{"compound": "In4Ga2P3As3", "space_group": "P-4m2", "method": "PBEsol+D3(BJ)", "theoretical VBM–CBM gap [eV]": 0.16}
{"compound": "CuNCO", "space_group": "Cmcm", "method": "evGW0@r²SCAN", "theoretical VBM–CBM gap [eV]": 3.24}
{"compound": "MoAs₂", "space_group": "C2/m", "system": "+3.6% biaxial strain in the (001) plane", "method": "PBEsol", "theoretical VBM–CBM gap [eV]": 0.00, "measured": "unstrained MoAs2 (C2/m): band gap 0 eV (a metal, no gap)"}
{"compound": "Au2GaGe2", "space_group": "Cmc21", "system": "on the lattice of Au2GaSn2", "method": "v2-sregTM", "theoretical VBM–CBM gap [eV]": 0.00}
{"compound": "In₄Al₃NAs₆", "space_group": "R3m", "system": "+4.5% biaxial strain in the (0001) plane, other dimensions held", "method": "HSE06", "theoretical VBM–CBM gap [eV]": 0.00}
{"compound": "SnClF3", "space_group": "Cmcm", "system": "at 3 GPa", "method": "LDA", "theoretical VBM–CBM gap [eV]": 1.83}
{"compound": "MoIr₃Ni₂", "space_group": "C2/m", "method": "HSE06", "theoretical VBM–CBM gap [eV]": 0.00}
{"compound": "Ga₂AlB₂As₅", "space_group": "R3m", "system": "R3m order with 30% unlike pairs", "method": "PBEsol", "remark": "doubtful: the gap is so narrow that the bands may be crossed or inverted", "theoretical VBM–CBM gap [eV]": 0.08}
{"compound": "Cu₄Zn₂SiGeS₈", "space_group": "C2", "system": "+1% uniaxial strain along [010]", "method": "BEEF-vdW", "theoretical VBM–CBM gap [eV]": 1.11}
{"compound": "NbAlCo", "space_group": "P6₃/mmc", "method": "r²SCAN+rVV10", "theoretical VBM–CBM gap [eV]": 0.00}
{"compound": "C₆H₆S₆", "space_group": "P2₁/c", "system": "+2.4% uniaxial strain along [010], other dimensions held", "method": "LDA", "remark": "doubtful: a control may not isolate what it is meant to, or may not be quite as described", "theoretical VBM–CBM gap [eV]": 2.29}
{"compound": "Y7Ni2TeSe", "space_group": "Imm2", "system": "+0.5% uniaxial strain along [001]", "method": "HSE06", "theoretical VBM–CBM gap [eV]": 0.00}
{"compound": "CrCo₃", "space_group": "Pmmm", "method": "PBEsol", "theoretical VBM–CBM gap [eV]": 0.00}
{"compound": "C10H6S2", "space_group": "P-1", "method": "LDA", "theoretical VBM–CBM gap [eV]": 2.50}
{"compound": "CoRu₅", "space_group": "Amm2", "method": "HSE06", "theoretical VBM–CBM gap [eV]": 0.00}
{"compound": "VAu2", "space_group": "Cmcm", "system": "-1.5% biaxial strain in the (001) plane, other dimensions held", "method": "HSE06", "theoretical VBM–CBM gap [eV]": 0.00}